Calculated properties

Compound & System & Method & Remark & Result \\
\hline
an In dangling bond (backed by two P and one O) with added F near the interface of HfO2 on In-terminated InP(001) & 1.0 Å into the InP from interface 2, the lower cation-terminated (001) face of InP against HfO2 & r2SCAN & one site in one model; a lower structure may be missing; the passivant doesn't stay bonded at the defect; the defect moves or rebonds away from this site; its depth differs with its charge; the same calculation in HSE06 missed its lab check & Fermi level position above the InP VBM where the stable charge state changes between +2 and 0 0.30 eV \\
an O vacancy near the interface of Al2O3 on In-terminated InP(001) & 3.3 Å into the amorphous Al2O3 from interface 2, the lower cation-terminated (001) face of InP against Al2O3, at a site bonded to 3 Al & r2SCAN & one site in one model; a metastable level in HSE06; the same calculation in HSE06 missed its lab check & Fermi level position above the InP VBM where the stable charge state changes between +1 and 0 0.74 eV \\